Within DFT-PBEsol, the v$_{\mathrm{Si}}^{×}$ defect (9-fold site) in Hf$_3$Cu$_4$Si$_4$ (C2/m) (33-atom cell, from the pure elements) is found to have a formation energy of 2.65 eV. Pb$_5$S$_2$SeTe$_2$ (Imm2) was studied in revTPSS (remark: doubtful), where its electron effective mass equals 0.15 electron masses. Within r2SCAN+SOC, the (10$\bar{1}$0) Y$_2$ZrZn$_3$ surface (P$\bar{3}$m1) (16.8 Å film) is found to have a density of states within about 0.2 eV of the Fermi level of 0.920 states/eV per atom. Pt$_3$SO$_3$ (R$\bar{3}$c) was studied in DFT-r2SCAN (remark: doubtful), where its density of states within about 0.4 eV of the Fermi level equals 0.810 states/eV per atom.